Calculated properties

According to TASK, a (0001)-oriented slab of MgGa2 (ca. 10 Å thick, outermost gallium exchanged for indium) (remark: doubtful) has an electron work function of 4.10 eV. According to LC-ωPBE, neutral As on the In site (As_In) (site 4 of 4) in ordered In0.5Ga0.5P0.375As0.625 (Pm) (calculated in a cell of 32 atoms) (remark: doubtful: the k-mesh, or the interpolation on it, may be too coarse) has a calculated max. energy gap near E_F of 4.084 eV and a calculated E_LUMO − E_HOMO of 4.084 eV. According to r²SCANh, chalcopyrite-type ZnGeP2 has a calculated max. energy gap near E_F of 1.948 eV and a calculated E_LUMO − E_HOMO of 1.948 eV. As measured, it has a band gap of 2.1 eV (chalcopyrite). At the DFT (LDA) level, the (100) surface of UAs2 (P4/nmm) (3.9 Å film) shows a magnetic moment of 0.00 Bohr magnetons per atom. According to DFT-PBEsol, Zr2Pt2Ga(010) surface (C2/c) (5.6 Å thick film) has a surface energy σ of 1.86 J/m2. According to HISS, neutral Sc on the Rh site (Sc_Rh) in Sc3RhGa2 (P4/mmm) (calculated in a cell of 24 atoms) has a DOS near E_F (about ±0.4 eV) of 0.387 states/eV per atom. According to r²SCAN+rVV10+SOC, TlCuZrSe3(110) surface (Cmcm) (3.7 Å thick film) (remark: doubtful: it includes the strain energy of another functional's geometry) has a surface energy σ of 0.85 J/m2. At the DFT-PBEsol level, La6NO5 (C2/m) shows a DOS near E_F (about ±0.4 eV) of 0.419 states/eV per atom, a Voigt–Reuss–Hill shear modulus of 68.35 GPa, a Young's modulus (Voigt–Reuss–Hill average) of 176.1 GPa, a ν_VRH of 0.288, a longitudinal sound speed in the polycrystalline material of 5.476 km s⁻¹ and a shear sound speed (polycrystalline) of 2.987 km s⁻¹. At the DFT-HSE06 level, Sc replacing Ta (Sc_Ta) (site 2 of 2) in Ta2NbWS8 (P3m1) (1 out of 6) (remark: doubtful: it includes the strain energy of another functional's geometry) shows a substitution energy E_sub of -0.25 eV. At the MEAM (force field) level, CrCo5 (C2/m) shows a lowest zone-centre optic mode frequency (negative when imaginary) of 130.5 cm⁻¹. According to DFT-HSE06, Pt4Cu5 (I4/mmm) has a DOS near E_F (about ±0.2 eV) of 0.444 states/eV per atom. According to r²SCAN+D3(BJ), As substituting for Te (3-fold site) in rhombohedral Bi2Te3 (R-3m) (1 in 21) has a substitution energy E_sub of 1.17 eV.